First-principles data

BiSbSeTe2, two-dimensional structure; rSCAN; theoretical band gap: 0.92 eV
BaSrZrSnO6 in F-43m, +1.6% equibiaxial strain in (001); PBEsol; mass density: 6.164 g/cm3; mean nearest-neighbour (NN) spacing: 2.235 angstrom; distance from oxygen to the closest atom in its first coordination shell: 2.032 angstrom; distance from O to its farthest first-shell neighbor: 2.097 angstrom; ε⊥ (normal to the (001) plane): -0.859 %
CoFe in P-6m2, +2% [0001] uniaxial strain; PBE (remark: doubtful); DOS within ~0.2 eV of EF: 1.892 states/eV per atom; Fermi velocity averaged over the Fermi surface: 2.427 10⁵ m/s; strain energy per atom: 5.905 meV/atom; uniaxial stress σ (positive in tension): 8.989 GPa
Hf2VS4Se2, two-dimensional structure; r2SCAN; workfunction: 6.03 eV
PtAgCuAl in Pmmm, +2% equibiaxial strain in (001); PBE; volume per atom: 15.1 A^3/atom
Y2MnCoO6 in P-6m2, +1% equibiaxial strain in (11-20); PBEsol (remark: not the ground state); cell parameter a: 3.524 angstrom; lattice parameter c: 11.39 angstrom; mass density: 5.312 g/cm3; mean nearest-neighbour (NN) spacing: 1.962 angstrom; distance from oxygen to the closest atom in its first coordination shell: 1.847 angstrom; distance from O to its farthest first-shell neighbor: 2.028 angstrom
RuNbO4 in Cmmm, +1.6% [100] uniaxial strain; HSEsol; theoretical band gap: 0.00 eV
CoZnO2 in Cm; PBEsol; mass density: 5.657 g/cm3; mean nearest-neighbour (NN) spacing: 1.930 angstrom; cell parameter a: 5.484 angstrom; length of lattice vector b: 3.190 angstrom; lattice parameter c: 5.246 angstrom; conventional unit cell angle β: 90.03 degrees
Sr2TiSnO6 in P4/mmm, at 6 GPa; PBEsol; cell parameter a: 5.562 angstrom; lattice parameter c: 3.949 angstrom; mass density: 5.950 g/cm3; mean nearest-neighbour (NN) spacing: 2.107 angstrom; distance from tin to the closest atom in its first coordination shell: 1.975 angstrom; distance from Sn to its farthest first-shell neighbor: 2.017 angstrom
ordered AlSe0.5S0.5 in P-6m2, -2.25% biaxial (0001) strain at constant perpendicular cell length; PBE+D3(BJ); ε(0): 8.5
TiRu2Al in Fm-3m, cell parameters taken from TiNi2Al; r2SCAN; bulk modulus B0: 344 GPa
MnFePt4Al2 in R-3m; PBE; theoretical band gap: 0.00 eV
RbLi2Sb in Fm-3m; HSEsol; theoretical lowest direct bandgap: 2.077 eV
Ga7Sb4As3 in R3m; PET-OMAD-S (machine-learned potential); Voigt–Reuss–Hill shear modulus: 30.58 GPa; E_Hill: 76.90 GPa; elastic stiffness constant C11: 97.37 GPa; elastic stiffness constant C12: 31.38 GPa; elastic stiffness constant C13: 27.10 GPa; elastic stiffness constant C33: 109.8 GPa
NbSiC2 in P3m1; PET-OMat-S (machine-learned potential); bulk modulus B0: 186 GPa
ordered Ba0.5Sr0.5ZrO3 in P4/mmm; r2SCAN; Voigt–Reuss–Hill shear modulus: 98.29 GPa; E_Hill: 246.0 GPa; elastic stiffness constant C11: 331.2 GPa; elastic stiffness constant C12: 83.05 GPa; elastic stiffness constant C13: 81.20 GPa
TaVO5 in I4mm; revTPSS; theoretical lowest direct bandgap: 0.226 eV
TiCo6Ge6 in P6/mmm, +2% equibiaxial strain in (11-20); PBEsol; cell parameter a: 5.021 angstrom; lattice parameter c: 7.793 angstrom; mass density: 8.309 g/cm3; mean nearest-neighbour (NN) spacing: 2.447 angstrom; distance from germanium to the closest atom in its first coordination shell: 2.408 angstrom; distance from Ge to its farthest first-shell neighbor: 2.605 angstrom
NaBaNbBiO6 in F-43m, P = 8 GPa; r2SCAN; DOS within ~0.2 eV of EF: 0.162 states/eV per atom
SnMoO5 in Pm; RPBE; theoretical band gap: 0.57 eV
ordered Sn0.625Ge0.375 in P-43m; r2SCAN; Poisson's ratio (Voigt–Reuss–Hill average): 0.241; Vickers hardness predicted by an empirical model: 4.792 GPa; longitudinal sound velocity vl (polycrystalline): 4.099 km s⁻¹; vt (polycrystal): 2.394 km s⁻¹; θD from the mean sound velocity: 253.2 K
Ba2LaTaO6 in Pmm2; PBEsol; ΔHf: -3.04 eV/atom
ordered NbS0.5Se1.5 in P3m1; LDA; DOS within ~0.2 eV of EF: 0.927 states/eV per atom
As2Te3, sheet; WC; theoretical lowest direct bandgap: 0.673 eV